Calculated properties

## gaseous Co(SiHCl2)(acac), acac: acetylacetonate
PBE0-D3(BJ)//ωB97X-D3(BJ) results
energy of the doublet relative to the quartet: 40.1 kJ mol⁻¹